Simulation summary

PET-OMAD-S (machine-learned potential) gives BeHg$_3$S$_3$Se [R3m] a bulk modulus of 59 GPa.
SevenNet-0 (machine-learned potential) predicts that InGa$_2$AlSb$_4$ [Cm] has a bulk modulus of 40 GPa.
PET-MAD-S 1.6 (machine-learned potential) gives Li2CuTeS3I [Cm] a bulk modulus of 29 GPa.
bond-order (force field) predicts that Cd$_2$ZnTe$_3$ [Cm] (ordered variant in Cm) has a bulk modulus of 41 GPa.
r²SCAN gives zinc-blende SiSn a bulk modulus of 63 GPa.
GGA-PBE predicts that rock-salt indium nitride [Fm-3m] (at the lattice parameters of HfN) has a bulk modulus of 265 GPa. Experimentally, InN (rock-salt, Fm-3m) has a bulk modulus of 163 GPa (high-pressure phase, zero-pressure value, energy-dispersive XRD).
GGA-PBEsol gives cubic sodium selenoantimonate a bulk modulus of 22 GPa.
Stillinger-Weber (force field) predicts that Zn$_8$S$_5$Se$_3$ [P3m1] has a bulk modulus of 85 GPa.